With PBEsol, we obtain for the (10-10) surface of MgHf2Pt4Zn (R-3m) (3.9 Å film) a work function of 4.2 eV. With PBEsol, we obtain for SrIr2SnSb(1 0 0) surface (P4/nmm) (4.4 Å film) a work function of 3.7 eV. Calculations on MnCo5Ga2(1 0 0) surface (I4/mmm) (10.0 Å film) with GAM yield a work function of 4.5 eV. Calculations on the (100) surface of CaRh2GeP (I4mm) (6.0 Å film) with MS0 yield a work function of 3.9 eV. Calculations on AuSn5Sb4(1 0 0) surface (I4/mmm) (8.5 Å film) with HSE06 yield a work function of 4.8 eV. With optB88-vdW, we obtain for the (110) surface of Nb3V (Fm-3m) (6.8 Å film) a work function of 4.3 eV. With LDA, we obtain for BaCaZn(0 1 0) surface (C2/m) (4.4 Å film) a work function of 1.1 eV. Calculations on CaAuBi2(1 0 1) surface (P4/nmm) (12.6 Å film) with PBEsol yield a work function of 4.1 eV.